{"formula": "monoclinic Ga₂In₂STe₅", "sg": "Cm", "xc": "PET-OMat-S (machine-learned potential)", "formation energy per atom [eV/atom]": -0.34}
{"formula": "tetragonal AlAu₈", "sg": "I4/mmm", "xc": "AM05", "remark": "doubtful: it includes the strain energy of another functional's geometry", "formation energy per atom [eV/atom]": -0.11}
{"formula": "WSnS2Se2", "sg": "Cm", "xc": "rVV10", "formation energy per atom [eV/atom]": -0.29}
{"formula": "tetragonal SnSi₃O₈", "sg": "P4̄m2", "xc": "PBEsol", "formation energy per atom [eV/atom]": -2.44}
{"formula": "orthorhombic Mo₈W₃Nb", "sg": "Cmmm", "xc": "LDA", "formation energy per atom [eV/atom]": -0.03}
{"formula": "2H-MoSSe", "sg": "P63mc", "case": "sheet, 1 layer", "xc": "PET-OMat-S+D3(BJ) (machine-learned potential)", "formation energy per atom [eV/atom]": -0.74}
{"formula": "orthorhombic Cd₃LaMg₂", "sg": "Amm2", "xc": "BLYP", "remark": "doubtful: it includes the strain energy of another functional's geometry", "formation energy per atom [eV/atom]": -0.19}
{"formula": "orthorhombic Nb₂ScB₄", "sg": "Immm", "xc": "r²SCAN", "formation energy per atom [eV/atom]": -0.88}
{"formula": "BaIr2GaSn", "sg": "P4/nmm", "xc": "MACE-MPA-0 (machine-learned potential)", "formation energy per atom [eV/atom]": -0.44}
{"formula": "cubic BiAu₄Ba", "sg": "F4̄3m", "xc": "PBEsol", "formation energy per atom [eV/atom]": -0.40}
{"formula": "monoclinic GaAlTa₁₆", "sg": "C2/m", "xc": "PBEsol", "formation energy per atom [eV/atom]": -0.03}
{"formula": "monoclinic Zn₄TeSSe₂", "sg": "Pm", "xc": "WC", "formation energy per atom [eV/atom]": -0.61}
{"formula": "tetragonal V₈TiZr₃N₄", "sg": "I4mm", "xc": "PET-OMat-S (machine-learned potential)", "formation energy per atom [eV/atom]": -0.88}
{"formula": "W4ZrTiMo2S16", "sg": "Amm2", "xc": "PET-OMAD-S (machine-learned potential)", "remark": "doubtful: it includes the strain energy of another functional's geometry", "formation energy per atom [eV/atom]": -0.99}
{"formula": "Hf2MoSi2", "sg": "P4/mbm", "xc": "r²SCAN", "formation energy per atom [eV/atom]": -0.81}
{"formula": "monoclinic titanium trisulfide", "sg": "P2₁/m", "xc": "r²SCAN", "remark": "doubtful: it includes the strain energy of another functional's geometry", "formation energy per atom [eV/atom]": -1.14}